DFT results

Crystal; System; Method; Remark; Thermochemical threshold Eth(0 K) [eV]
gas-phase dissociative ionization e⁻ + SiH3(CH2SiMe3) → SiH2(CH2SiMe3) + H⁺ + 2 e⁻; -; B2GP-PLYP-D3(BJ)//ωB97X-D3(BJ); not checked against measurements; 17.38
the gas-phase dissociative ionization e⁻ + Rh(O)H → RhH⁺ + O + 2 e⁻; -; ωB97M-V//ωB97X-D3(BJ); "not checked against measurements; unsure, as CCSD(T) disagrees"; 11.77
gas-phase dissociative attachment of an electron to [CuH]2 (ionic fragment: CuH⁻, neutral fragment: CuH); -; r2SCAN-D4//ωB97X-D3(BJ); not checked against measurements; 0.88
e + CHI → H + CI+ + 2e (dissociative ionization, gas phase); -; ωB97M-V//ωB97X-D3(BJ); a ground state's spin is unsure; 12.07
the gas-phase dissociative ionization e⁻ + CH2SiH3 → SiH3⁺ + CH2 + 2 e⁻; parent molecule: silylmethyl radical; r2SCAN-D4//ωB97X-D3(BJ); not checked against measurements; 12.30
the gas-phase dissociative ionization e⁻ + SiHMe2Cl → SiMe2Cl⁺ + H + 2 e⁻; -; B2GP-PLYP-D3(BJ)//ωB97X-D3(BJ); not checked against measurements; 10.55
gas-phase dissociative electron attachment e⁻ + BHMe2 → BHMe + CH3⁻; -; PBE0-D3(BJ)//ωB97X-D3(BJ); not checked against measurements; 4.43
the gas-phase dissociative electron attachment e⁻ + MoO2HCl → MoO2Cl⁻ + H; -; ωB97M-V//ωB97X-D3(BJ); "not checked against measurements; a ground state's spin is unsure"; 0.35
gas-phase dissociative electron attachment e⁻ + Ni(MeCp)H → NiH + MeCp⁻; -; PBE0-D3(BJ)//ωB97X-D3(BJ); not checked against measurements; 1.20
gas-phase EI fragmentation pathway Y(SH)2 + e⁻ → [Y(SH)]⁺ + SH + 2e⁻; -; ωB97M-V//ωB97X-D3(BJ); not checked against measurements; 9.91
gas-phase ion-pair formation e⁻ + RuCpH(CO)2 → RuH(CO)2⁺ + Cp⁻ + e⁻; -; PBE0-D3(BJ)//ωB97X-D3(BJ); not checked against measurements; 10.19
the gas-phase ion-pair formation e⁻ + Cu(acac)(N2) → Cu(N2)⁺ + acac⁻ + e⁻; acac: acetylacetonato; ωB97M-V//ωB97X-D3(BJ); not checked against measurements; 8.03